A neutral missing O atom (v_O) (6-fold site) in orthorhombic CuSrO₂ (32 atoms per supercell) was studied in r²SCAN, where its density of states N(E) averaged over approximately EF ± 0.4 eV equals 0.212 states/eV per atom.
A Zn-for-Co substitution (Zn_Co) in L11 PtCo (dopant: Zn, 12.5%) was studied in GGA-PBEsol, where its density of states N(E) averaged over approximately EF ± 0.4 eV equals 1.123 states/eV per atom, its spin polarization near the Fermi level equals -59.57 %, its net spin magnetization integrated over the cell equals 14.01 μ_B and its largest atomic spin magnetic moment equals 1.841 μ_B.
Within revTPSS, NbTiC₂ [R3̄m, rhombohedral] is found to have a density of states N(E) averaged over approximately EF ± 0.4 eV of 0.316 states/eV per atom.
Within r²SCAN, α-elemental tin [Fd3̄m, cubic] is found to have a density of states N(E) averaged over approximately EF ± 0.4 eV of 0.053 states/eV per atom, a Voigt–Reuss–Hill shear modulus of 25.32 GPa, a Hill-averaged Young's modulus of 63.62 GPa, a stiffness matrix element C11 of 67.48 GPa, a stiffness matrix element C12 of 31.55 GPa and a stiffness matrix element C44 of 31.86 GPa. Experimentally, Sn (Fd-3m) has a C11 of 69 GPa (semiconducting form), a C12 of 29 GPa (diamond) and a C44 of 36.2 GPa (gray tin, 300 K). Experimentally, Sn (I41/amd) has a shear modulus of 21 GPa (polycrystal, rolled). Experimentally, Sn (body-centred tetragonal, I41/amd) has a Young's modulus of 55 GPa.
Within r2SCAN+D3(BJ), I substituting for Se in Se [Pbam] (3.12% I) (remark: doubtful) is found to have a density of states N(E) averaged over approximately EF ± 0.4 eV of 0.409 states/eV per atom.
Within GGA-PBEsol, a Sn-for-Al substitution (Sn_Al) in D03-ordered triiron aluminide (dopant: Sn, 25%) is found to have a density of states N(E) averaged over approximately EF ± 0.4 eV of 0.941 states/eV per atom, a spin polarization near the Fermi level of -27.14 %, a net spin magnetization integrated over the cell of 23.19 μ_B and a largest atomic spin magnetic moment of 2.459 μ_B.
A neutral missing Si atom (v_Si) (next to 2 C) in CSi₃ [P4̄m2, tetragonal] (32 atoms per supercell) was studied in PBE+D3, where its density of states N(E) averaged over approximately EF ± 0.4 eV equals 0.193 states/eV per atom.
Within GGA-PBEsol, a neutral N interstitial in TaAl [P4/mmm] (32-atom cell) is found to have a density of states N(E) averaged over approximately EF ± 0.4 eV of 0.475 states/eV per atom.
A neutral Ni-on-Pt antisite (Ni_Pt) in Ni₆PtFe [P4/mmm, tetragonal] (32 atoms per supercell) was studied in GGA-PBE, where its density of states N(E) averaged over approximately EF ± 0.4 eV equals 1.230 states/eV per atom, its spin polarization near the Fermi level equals -57.18 %, its net spin magnetization integrated over the cell equals 28.26 μ_B and its largest atomic spin magnetic moment equals 2.909 μ_B.
A Sb-for-Sn substitution (Sb_Sn) in Sn₃MoS₈ [R3̄m, rhombohedral] (1 out of 6) was studied in TPSS, where its density of states N(E) averaged over approximately EF ± 0.4 eV equals 0.416 states/eV per atom.
Within GGA-PBEsol, Au substituting for Cu (site 1 of 2) in Cu3Ag [P4/mmm] (under -2% of biaxial strain in the (001) plane, 4.17% Au) is found to have a density of states N(E) averaged over approximately EF ± 0.4 eV of 0.283 states/eV per atom.
A neutral H interstitial defect (Hᵢ) in MgLi [Amm2, orthorhombic] (biaxially strained by -1.5% in the (101̄0) plane, cell of 32 atoms) was studied in GGA-PBE, where its density of states N(E) averaged over approximately EF ± 0.4 eV equals 0.424 states/eV per atom.
A Ta-for-Ti substitution (Ta_Ti) in Ru₅NbTi₄ [P4/m, tetragonal] (1 out of 12) was studied in r2SCAN+SOC, where its density of states N(E) averaged over approximately EF ± 0.4 eV equals 0.434 states/eV per atom.
Within GGA-PBEsol, Os₂Hf Laves phase is found to have a density of states N(E) averaged over approximately EF ± 0.4 eV of 0.892 states/eV per atom.
Te substituting for I in Hg2AsI [R3m] (1 in 7) was studied in r²SCAN, where its density of states N(E) averaged over approximately EF ± 0.4 eV equals 0.100 states/eV per atom.
Within DFT-LDA, Ag₂La [Fd3̄m, cubic] is found to have a density of states N(E) averaged over approximately EF ± 0.4 eV of 1.001 states/eV per atom.
A neutral missing Zn atom (v_Zn) in Zn₂Mg₂BaSi₃ [P4̄m2, tetragonal] (32 atoms per supercell) was studied in AM05, where its density of states N(E) averaged over approximately EF ± 0.4 eV equals 0.232 states/eV per atom.
Within r²SCAN, Al₅W₃ [Pmmm, orthorhombic] is found to have a density of states N(E) averaged over approximately EF ± 0.4 eV of 0.489 states/eV per atom.
δ-SnAu [P63/mmc] was studied in GGA-PBE, where its density of states N(E) averaged over approximately EF ± 0.4 eV equals 0.365 states/eV per atom.
Within GGA-PBEsol, AlB2-type zirconium boride [P6/mmm, hexagonal] is found to have a density of states N(E) averaged over approximately EF ± 0.4 eV of 0.093 states/eV per atom, an isotropically averaged Drude plasma energy of 4.466 eV, a basal-plane Drude plasma energy ħω_p of 4.541 eV, an unscreened plasma frequency along c of 4.315 eV, a mean ρ0 × λ over crystal directions of 22.68 10⁻¹⁶ Ω m² and an in-plane ρ0 × λ (⊥ c) of 21.94 10⁻¹⁶ Ω m².
Within r²SCAN, a Bi-for-Nb substitution (Bi_Nb) (site 1 of 3) in Nb₆TaC₇ [R3̄m, rhombohedral] (dopant: Bi, 5.56%) is found to have a density of states N(E) averaged over approximately EF ± 0.4 eV of 0.324 states/eV per atom.
Within GGA-PBEsol, Nb₂P₂SeS [C2, monoclinic] (remark: doubtful: the average over energy may be far from the value at the Fermi level itself, and can even change the other way) is found to have a density of states N(E) averaged over approximately EF ± 0.4 eV of 0.505 states/eV per atom.
NbSiC₂ [P4̄m2, tetragonal] was studied in r2SCAN+rVV10 (remark: doubtful), where its density of states N(E) averaged over approximately EF ± 0.4 eV equals 0.570 states/eV per atom.
A neutral C interstitial in Ti3MoAl8 [Amm2] (36-atom cell) was studied in MS2, where its density of states N(E) averaged over approximately EF ± 0.4 eV equals 0.519 states/eV per atom.